Computed values

According to TASK on r2SCAN geometries, anatase TiO$_2$ (I41/amd) doped with Si on 6.25% of the Ti sites (1.8×10²¹ cm⁻³) (periodically repeated neutral dopants, lattice constants fixed at the undoped r2SCAN values, no SOC) (remark: not checked against measurements) has a number of free carriers each dopant contributes to the host bands of 0.00.

According to r2SCAN, Pmc21 MgZnO$_2$ doped with 2.6×10^21 cm^-3 Mo on Zn sites (12.5% substitution) (ordered alloy host, neutral dopants in a periodic supercell, lattice fixed at undoped r2SCAN values, C$_s$ site, without spin-orbit coupling) (remark: not checked against measurements; the host is distorted throughout the cell; another form is close in energy, and other methods may prefer it; one dopant per cell can't show mixed charge states) has a number of free carriers each dopant contributes to the host bands of 0.00.

At the LAK on r2SCAN+rVV10 geometries level, 2H-WS$_2$:Se (P63/mmc, [Se] = 7.7×10²⁰ cm⁻³, 2.08% of S sites) (non-SOC calculation, bulk layered phase, ordered array of charge-neutral dopants, undoped lattice constants from r2SCAN+rVV10) (remark: not checked against measurements) shows a number of free carriers each dopant contributes to the host bands of 0.00.

According to HSE06 on r2SCAN geometries, SiGe (space group F-43m) doped with 3.7×10²⁰ cm⁻³ Pb occupying 1.56% of the Si sublattice (neutral dopants arranged periodically in an ordered alloy, fixed undoped r2SCAN cell, without spin-orbit interaction) (remark: not checked against measurements) has a number of free carriers each dopant contributes to the host bands of 0.00, a computed band gap E$_g$ of the undoped host of 1.092 eV and a computed energy gap between the highest occupied and lowest unoccupied bands of the doped cell on the k-point mesh of 1.054 eV.

At the LAK on r2SCAN+rVV10 geometries level, 2H-WSe$_2$:S (P63/mmc, [S] = 6.7×10²⁰ cm⁻³, 2.08% of Se sites) (non-SOC calculation, bulk layered phase, ordered array of charge-neutral dopants, undoped lattice constants from r2SCAN+rVV10) (remark: not checked against measurements) shows a number of free carriers each dopant contributes to the host bands of 0.00.

According to TASK on r2SCAN geometries, P63mc 4H-SiC with 2.78% Pb occupancy of the C sublattice (1.3×10²¹ cm⁻³) (neutral dopants periodically arranged on hexagonal sites (4 Si neighbors, symmetry 3m), undoped lattice constants from r2SCAN, SOC omitted) (remark: not checked against measurements; another form is close in energy, and other methods may prefer it) has a number of free carriers each dopant contributes to the host bands of 0.00.

According to LAK on r2SCAN+rVV10 geometries, selenium-doped 2H-MoTe$_2$ (P63/mmc) at a doping concentration of 1.6×10²¹ cm⁻³ (6.25% of Te sites) (non-SOC calculation, bulk layered phase, ordered array of charge-neutral dopants, undoped lattice constants from r2SCAN+rVV10) (remark: not checked against measurements) has a number of free carriers each dopant contributes to the host bands of 0.00.

According to r2SCAN, rutile GeO2 (P42/mnm) with Sn on 6.25% of the Ge sites (2.2×10²¹ cm⁻³) (periodic array of neutral dopants, at the undoped r2SCAN lattice, no spin-orbit coupling) (remark: not checked against measurements) has a number of free carriers each dopant contributes to the host bands of 0.00.

At the TASK on r2SCAN geometries level, 4H-SiC (P63mc) with Cd on 2.78% of the C sites (1.3×10²¹ cm⁻³) (periodic array of neutral dopants, site beside 4 Si (hexagonal), at the undoped r2SCAN lattice, site symmetry 3m, no spin-orbit coupling) (remark: not checked against measurements; another form is close in energy, and other methods may prefer it; one dopant per cell can't show mixed charge states) shows a number of free carriers each dopant contributes to the host bands of 0.00.

At the HSE06 on r2SCAN geometries level, AlN (hexagonal, P63mc) with 2.78% Pb occupancy on the Al site (1.3×10²¹ cm⁻³) (periodically repeated neutral dopants, lattice constants fixed at the undoped r2SCAN values, no SOC) (remark: not checked against measurements; one dopant per cell can't show mixed charge states) shows a number of free carriers each dopant contributes to the host bands of 0.00.

According to r2SCAN, GaN (P63mc) with P on 1.39% of the N sites (6.1×10²⁰ cm⁻³) (periodic array of neutral dopants, at the undoped r2SCAN lattice, no spin-orbit coupling) (remark: not checked against measurements) has a number of free carriers each dopant contributes to the host bands of 0.00.

At the LAK on r2SCAN geometries level, Si (Fd-3m) with O on 3.12% of the Si sites (1.5×10²¹ cm⁻³) (periodic array of neutral dopants, at the undoped r2SCAN lattice, site symmetry mm2, no spin-orbit coupling) (remark: not checked against measurements; the host is distorted throughout the cell; one dopant per cell can't show mixed charge states) shows a number of free carriers each dopant contributes to the host bands of 0.00.